Computed values

r2SCAN gives Cr4O11 (P1) a formation energy of -1.73 eV atom⁻¹.
PBE gives rhombohedral Cl12Hg3Nb2S2 (R-3m, #166) a volume per atom of 34.6 Å³ per atom.